Task: estimate the r²SCAN result for NaFeCr2O8 (C2/m).
Answer: ΔH$_{f}$ -1.78 eV atom⁻¹

Q: What does BLYP give for orthorhombic iridium niobium vanadium oxide (Ir$_{2}$NbVO$_{8}$) (Pmmm, No. 47)?
A: The ΔH$_{f}$ is -1.74 eV atom⁻¹.